First-principles data

| crystal | space group | theory | result |
|---|---|---|---|
| orthorhombic TlLaHf2S6 | Pmc21, no. 26 | r2SCAN+rVV10 | heat of formation -1.8 eV/atom |
| Co17VO24 | P-3m1 | r2SCAN+U | heat of formation -1.4 eV/atom |
| rhombohedral Li4AgI5 | R3m, no. 160 | HSEsol | heat of formation -1.2 eV/atom |
| orthorhombic YAcO2Cl2 | Ima2, no. 46 | DFT (r2SCAN) | volume per atom 20 Å³ per atom |
| orthorhombic KPbBr3 | Cmcm, no. 63 | HSEsol | volume per atom 33 Å³ per atom |
| cubic LiBiS2 | Fd-3m, no. 227 | DFT (PBE) | heat of formation -0.8 eV/atom |
| monoclinic LiAlV4O6 | C2, no. 5 | r2SCAN+U | heat of formation -2.4 eV/atom |
| hexagonal TmInF6 | P-6, no. 174 | DFT (r2SCAN) | volume per atom 12 Å³ per atom |
| CdI2-type VBr2 | P-3m1, no. 164 | r2SCAN+U | volume per atom 27 Å³ per atom |
| tetragonal NbV4O5 | I4/m, no. 87 | r2SCAN+U | heat of formation -1.7 eV/atom |
| monoclinic BeSiTe3 | C2/m, no. 12 | r2SCAN+rVV10 | theoretical density 4.47 g/cm³; decomposition energy (negative if stable) 68 meV per atom; cohesive energy per atom 3.39 eV/atom |
| monoclinic Cu2NiSiO5 | C2/m, no. 12 | r2SCAN+U | maximum atomic magnetic moment μ_max 1.71 Bohr magnetons |